We ran harmonic transition-state theory on rev-vdW-DF2 on cyclo[C(CO)CHCHCHCH]_ad + O_ad → cyclo[C(CO)CCHCHCH]_ad + OH_ad on the (111) surface of Pt (remark: this method missed its lab check on barriers) and found that its lg(k_f/s⁻¹) at 200 °C, site-normalised, unit coverages is -1.1, its lg(k_f/s⁻¹) at 300 °C, site-normalised, unit coverages is 1.5, its lg(k_f/s⁻¹) at 400 °C, site-normalised, unit coverages is 3.3 and its lg(k_rev/s⁻¹) at 300 °C, site-normalised, unit coverages is 6.3.